DFT results

compound, system, functional, remark, "unsigned ¹¹⁵In QCC (C_Q), avg. of 7 In sites [MHz]", min abs(C_Q) for ¹¹⁵In over 7 sites where that atom is In [MHz], "unsigned quadrupolar coupling C_Q of the ¹¹⁵In nucleus, greatest value among 7 sites where the species is In [MHz]", standard deviation (1σ) of the magnitude of the ¹¹⁵In quadrupolar coupling constant C_Q over 7 In sites [MHz]
"InGaZnO4 (amorphous, low density, 4.75 g/cm³)", nearest metal to an H on metal at an O vacancy holding one H (charge +1), HSE06 on r2SCAN geometries, "such values missed their lab check, which had only other elements; a learned potential made the glass; some sites include a lasting rearrangement of the glass", 279, 198, 423, 76